Computed values

| Formula | Symmetry | Functional | Remark | E_mix (ref. MgCd4Te5 and MgCd4S5, both Imm2) [meV per atom] |
|---|---|---|---|---|
| MgCd4Te3S2 | No. 8 | r²SCAN+D3(BJ) | doubtful: it includes the strain energy of another functional's geometry | 34.43 |
| MgCd4Te2S3 | No. 8 | DFT (LDA) | doubtful: it includes the strain energy of another functional's geometry | 33.98 |